Compound  Case  Method  Remark  Result
gaseous InEt2  name: diethylindium  binary-encounter-Bethe (BEB) theory on G0W0 levels//ωB97X-D3(BJ)  not checked against measurements  electron-impact TICS at 8 eV 0.251 Å²; electron-impact TICS at 10 eV 0.918 Å²; electron-impact TICS at 12 eV 1.65 Å²; electron-impact TICS at 15 eV 3.65 Å²; electron-impact TICS at 20 eV 7.55 Å²; electron-impact TICS at 30 eV 12.9 Å²
gaseous Ni(dmamp)2  name: bis(1-dimethylamino-2-methyl-2-propoxo)nickel  binary-encounter-Bethe (BEB) theory on G0W0 levels//ωB97X-D3(BJ)  not checked against measurements  electron-impact TICS at 8 eV 0.126 Å²; electron-impact TICS at 10 eV 1.02 Å²; electron-impact TICS at 12 eV 2.45 Å²; electron-impact TICS at 15 eV 6.85 Å²; electron-impact TICS at 20 eV 16.9 Å²; electron-impact TICS at 30 eV 32.0 Å²
gaseous LaCl2(NiPr2)  name: dichloro(diisopropylamido)lanthanum  binary-encounter-Bethe (BEB) theory on Hartree-Fock orbitals with an ωB97M-V threshold  not checked against measurements  electron-impact TICS at 8 eV 0.0224 Å²; electron-impact TICS at 10 eV 0.430 Å²; electron-impact TICS at 12 eV 1.09 Å²; electron-impact TICS at 15 eV 4.09 Å²; electron-impact TICS at 20 eV 10.4 Å²; electron-impact TICS at 30 eV 19.3 Å²
gaseous InMe(NMe2)2  name: bis(dimethylamido)(methyl)indium  binary-encounter-Bethe (BEB) theory on G0W0 levels//ωB97X-D3(BJ)  not checked against measurements  electron-impact TICS at 8 eV 0.0801 Å²; electron-impact TICS at 10 eV 0.842 Å²; electron-impact TICS at 12 eV 1.96 Å²; electron-impact TICS at 15 eV 4.36 Å²; electron-impact TICS at 20 eV 9.89 Å²; electron-impact TICS at 30 eV 17.8 Å²
gaseous SiMe2(SiMe3)  name: dimethyl(trimethylsilyl)silicon  binary-encounter-Bethe (BEB) theory on G0W0 levels//ωB97X-D3(BJ)  not checked against measurements  electron-impact TICS at 8 eV 0.173 Å²; electron-impact TICS at 10 eV 0.702 Å²; electron-impact TICS at 12 eV 1.80 Å²; electron-impact TICS at 15 eV 4.37 Å²; electron-impact TICS at 20 eV 10.3 Å²; electron-impact TICS at 30 eV 18.1 Å²
gaseous HfMe3  name: trimethylhafnium  binary-encounter-Bethe (BEB) theory on G0W0 levels//ωB97X-D3(BJ)  not checked against measurements  electron-impact TICS at 8 eV 0.333 Å²; electron-impact TICS at 10 eV 0.881 Å²; electron-impact TICS at 12 eV 1.97 Å²; electron-impact TICS at 15 eV 4.08 Å²; electron-impact TICS at 20 eV 7.87 Å²; electron-impact TICS at 30 eV 12.6 Å²
gaseous YMe  name: methylyttrium  binary-encounter-Bethe (BEB) theory on G0W0 levels//ωB97X-D3(BJ)  not checked against measurements  electron-impact TICS at 8 eV 1.61 Å²; electron-impact TICS at 10 eV 3.05 Å²; electron-impact TICS at 12 eV 4.35 Å²; electron-impact TICS at 15 eV 5.95 Å²; electron-impact TICS at 20 eV 7.94 Å²; electron-impact TICS at 30 eV 9.80 Å²
gaseous Zr(NH2)2  name: diamidozirconium  binary-encounter-Bethe (BEB) theory on Hartree-Fock orbitals with an ωB97M-V threshold  not checked against measurements; its ionization threshold is unsure; a ground state's spin is unsure; spin-contaminated  electron-impact TICS at 8 eV 0.990 Å²; electron-impact TICS at 10 eV 1.95 Å²; electron-impact TICS at 12 eV 2.94 Å²